Simulation summary

Cs6Fe2O5 in Cm, #8 by r²SCAN+rVV10 => maximum site-projected spin moment 3.424 Bohr magnetons
MoNbAs3 in C2/m by DFT-HSE06 => density of electronic states g(E) within roughly 0.4 eV on either side of the Fermi level 0.343 states/eV per atom
Tl4InI5, (010)-cut slab, ca. 10 Å thick, outermost indium exchanged for sodium by DFT-PBEsol => ionization energy 5.0 eV
Ca2IrZn6 in P-3m1, #164 by DFT-PBEsol => formation energy per atom -0.3 eV per atom
(110)-oriented Pt4NiAu surface in P4/mmm, #123, 7.8-Å-thick slab by DFT-r2SCAN => density of electronic states g(E) within roughly 0.2 eV on either side of the Fermi level 0.980 states/eV per atom, spin polarization near the Fermi level -29.85 %, maximum site-projected spin moment 1.154 Bohr magnetons
Ga3PAs2 in Pm, #6 by DFT-PBEsol => harmonic average of the effective mass of holes over crystal directions 0.119 m_e, GH 46.46 GPa, E_Hill 115.4 GPa, VRH Poisson's ratio 0.242, Vickers hardness HV from an empirical formula 7.016 GPa, polycrystalline longitudinal sound velocity 5.245 km s⁻¹
ordered Sn0.5Ge0.25Si0.25 in Pm, #6, point defect Sn_i×, 24-site supercell by DFT-r2SCAN => density of electronic states g(E) within roughly 0.4 eV on either side of the Fermi level 0.161 states/eV per atom
Ga4Al3P3As4 in Imm2, #44 by DFT-r2SCAN => unit-cell parameter a 3.947 Å, cell parameter along the b axis 3.948 Å, unit cell dimension c 39.02 Å
(010)-oriented MgVO3 surface in Cmcm, #63, 20.3-Å-thick slab by MS1 (remark: doubtful: it includes the strain energy of another functional's geometry) => surface energy γ 0.9 J/m2
CaSc4Pd5 in P4/mmm, #123 by DFT-HSE06 (remark: doubtful: it includes the strain energy of another functional's geometry) => formation energy per atom -1.0 eV per atom
theta-TaN in P-6m2, #187, point defect H_N, 25% H-doped by DFT-r2SCAN => density of electronic states g(E) within roughly 0.4 eV on either side of the Fermi level 0.307 states/eV per atom
Rh4CuZn3 in I4/mmm, #139 by SOGGA => density of electronic states g(E) within roughly 0.4 eV on either side of the Fermi level 1.132 states/eV per atom